Computed values

## sphalerite zinc monoselenide, Ag(Zn) center, lowest-energy structure taken separately for each charge
HSE06 results
remark: not checked against measurements
relaxation volume (charge 0): 6.6 Å³
slope of the formation energy with tensile biaxial strain in the (001) plane (charge 0, minimum over orientations): -71 meV/%
slope of the formation energy with tensile biaxial strain in the (001) plane (charge 0, maximum over orientations): 3 meV/%
slope of the formation energy with tensile strain under uniaxial stress along [110] (charge 0, minimum over orientations): -36 meV/%
slope of the formation energy with tensile strain under uniaxial stress along [110] (charge 0, maximum over orientations): 2 meV/%

## sphalerite zinc telluride, Sn(Zn) center, lowest-energy structure taken separately for each charge
DD-r2SCAN results
remark: not checked against measurements
relaxation volume (charge +2, Fermi level at the valence band top): 25.6 Å³
relaxation volume (charge +2, Fermi level at the conduction band bottom): 59.4 Å³
slope of the formation energy with tensile biaxial strain in the (001) plane (charge +2, Fermi level at the valence band top): -74 meV/%
slope of the formation energy with tensile strain under uniaxial stress along [110] (charge +2, Fermi level at the valence band top): -37 meV/%